First-principles data

formula & symmetry & functional & result \\
\hline
SrIrCuAl$_5$ & #44 & r2SCAN meta-GGA & elastic constant C$_{11}$ 159 GPa; elastic constant C$_{12}$ 56.7 GPa; elastic constant C$_{13}$ 32.0 GPa; elastic constant C$_{22}$ 176 GPa; elastic constant C$_{23}$ 56.4 GPa; elastic constant C$_{33}$ 143 GPa \\
NbMo$_2$Ge$_6$ & #21 & r2SCAN meta-GGA & elastic constant C$_{44}$ 116 GPa; elastic constant C$_{55}$ 117 GPa; elastic constant C$_{66}$ 118 GPa \\